Simulation summary

## ordered GeS₀.₃₇₅Se₀.₃₇₅Te₀.₂₅ (Cm), Al at the Ge position (site 2 of 6), substitution level 1/16
HISS results
calculated widest gap near the Fermi level: 0.797 eV
calculated gap between filled and empty levels: 0.797 eV
net spin moment of the cell: 1 μB
largest spin moment on one atom: 0.259 μB

## K₂HfH₆ (P-62m), Rb at the K position, doped with 25% rubidium
DD-PBE0 results
calculated widest gap near the Fermi level: 5.783 eV
calculated gap between filled and empty levels: 5.783 eV

## cadmium(II) oxide (Pmmn)
PBE0 results
calculated widest gap near the Fermi level: 1.934 eV
calculated gap between filled and empty levels: 1.934 eV
experimental value: CdO (Fm-3m): optical gap 2.5 eV (direct)

## tetragonal strontium hafnate (I4/mcm)
HSE06 hybrid DFT results
calculated widest gap near the Fermi level: 5.649 eV
calculated gap between filled and empty levels: 5.649 eV
experimental value: SrHfO3 (cubic perovskite, Pm-3m): band gap 6.1 eV

## CaBiO₂I (I4mm), Y at the Ca position, substitution level 1/5
HSE06 hybrid DFT results
calculated widest gap near the Fermi level: 2.689 eV
calculated gap between filled and empty levels: 0.000 eV

## KLaTi₂O₆ (C2/m), S at the O position (4-fold site), substitution level 1/18
HSE06 hybrid DFT results
calculated widest gap near the Fermi level: 4.495 eV
calculated gap between filled and empty levels: 4.495 eV

## Y6ScInN8 (P2/m)
DD-r2SCANH results
calculated widest gap near the Fermi level: 1.424 eV
calculated gap between filled and empty levels: 1.424 eV

## YSc4InN6 (Pm), neutral N vacancy (next to 1 In and 5 Sc), 24-atom cell
HSE06 hybrid DFT results
calculated widest gap near the Fermi level: 1.075 eV
calculated gap between filled and empty levels: 0.000 eV